antipolar orthorhombic Pbca ZrO2 with a barium cation fraction of 3.12% and a compensating oxygen-vacancy concentration of 1.56% of O sites, coherent with the (111) plane of the polar phase at -3% biaxial strain, in its own most stable orientation, one SQS supercell (Zr31BaO63) / r2SCAN+rVV10 / average AIM (Bader) charge of Ba: 1.53 e / average AIM (Bader) charge of Zr: 2.68 e / average AIM (Bader) charge of O: -1.34 e